DFT results

AgMg19Ge20N40 (No. 1) / r2SCAN meta-GGA (remark: the magnetic order is undecided) / largest atomic moment 0.26 μB / magnetisation 0.01 T / lead of parallel spins over the best other order -1 meV per magnetic atom
Mg7RuMo16O56 (No. 1) / HSE06 hybrid DFT (remark: the magnetic order is undecided) / largest atomic moment 0.85 μB / magnetisation 0.02 T